Simulation summary

Formula & Symmetry & System & Theory & Result \\
\hline
Sr2MnO3Cl(100) surface & #129 & film 9.6 angstroms in thickness & r2SCAN meta-GGA & WF 3.41 eV \\
ordered Sn2.5Si0.5N4 & #6 & - & MS2 & ΔH_mix relative to Si3N4 (P63/m) and Sn3N4 (P63/m) 73.52 meV atom⁻¹ \\
intermetallic Mg3La2Co2(100) surface & #12 & film 14.9 angstroms in thickness & DFT (PBEsol) & γ_surf 0.74 J m-2 \\
Sn4GeC3 & #215 & - & r2SCAN meta-GGA & atomic volume 18.9 A^3/atom \\